{"compound": "Zr3O3N2", "space_group": "Cmcm, #63", "method": "the study of doping limits (r²SCAN, against HSE06's band edges)", "CBM energy minus n-type Fermi-level pinning energy [eV]": 1.73}
{"compound": "TaCo2B2", "space_group": "C2/m", "method": "r2SCAN", "remark": "the magnetic order is undecided", "net magnetic moment μ [μ_B/atom]": 0.34}
{"compound": "molybdenyl nitrate (MoO2(NO3)2)", "space_group": "P21/c, #14", "method": "r²SCAN+rVV10", "computed electronic band gap [eV]": 3.20}
{"compound": "Sc2Co2Ni15", "space_group": "R-3m", "method": "r2SCAN", "computed electronic band gap [eV]": 0.00}
{"compound": "AgPb16Zr12Ti3O48", "space_group": "P1", "method": "r2SCAN", "atomic volume [Å3/atom]": 14.1}
{"compound": "rubidium iron molybdate (RbFeMo2O8)", "space_group": "P-3m1, #164", "method": "r²SCAN+U", "remark": "the magnetic order is undecided", "net magnetic moment μ [μ_B/atom]": 0.00}
{"compound": "Zr12Cu12P", "space_group": "F-43m, #216", "system": "no spin", "method": "r2SCAN", "atomic volume [Å3/atom]": 16.9}
{"compound": "PbTb2Te4 (111)", "space_group": "P2/m, #10", "method": "r²SCAN+rVV10", "E_surf [J/m^2]": 0.42}